When InAl2 (I4/mmm, tetragonal) (at 4 gigapascals) is calculated with DFT (LDA) (remark: doubtful), the average band velocity magnitude at EF is 11.79 10⁵ m/s.